With HISS, we obtain for W_Hf near the amorphous HfO₂/WS₂ monolayer heterointerface (within a-HfO₂, 2.8 Å beyond interface 1, first shell of 6 O) (remark: one site in one model; one charge is only metastable; not converged with the cell's size; the same calculation in HSE06 missed its lab check) an E_t − E_V (+1/0, ML WS₂) of 3.17 eV.